{"formula": "Cu bulk self-diffusion", "xc": "r²SCAN+rVV10", "remark": "the same calculation in r2SCAN missed its lab check", "migration barrier of the Cu vacancy [eV]": 0.83, "migration barrier of the Cu self-interstitial [eV]": 0.14}